{"formula": "180° domain boundary on (10-10) in wurtzite BeO", "case": "IDB*, zigzag orientation, biaxial strain ε = +4% in the plane normal to [0001]", "xc": "r2SCAN+rVV10", "mean Be bond length in the bulk-like region of a domain [angstrom]": 1.679, "mean bond length of Be at the wall [angstrom]": 1.675, "mean Be bond length at the transition state for domain-wall motion [angstrom]": 1.688}
{"formula": "MgO in the rock-salt structure with Be occupying 2 of the 16 Mg sites in the cell", "case": "(001) epilayer at -2% biaxial strain, single SQS cell of P1 symmetry", "xc": "r2SCAN+rVV10", "remark": "not checked against measurements", "average bond length at the Be sites [angstrom]": 1.640, "minimum first-shell bond length R_min of Be [angstrom]": 1.601, "Be effective coordination number": 3, "maximum deviation of beryllium from its ideal crystallographic position [angstrom]": 0.71, "average bond length at the Mg sites [angstrom]": 2.064, "minimum first-shell bond length R_min of Mg [angstrom]": 1.967}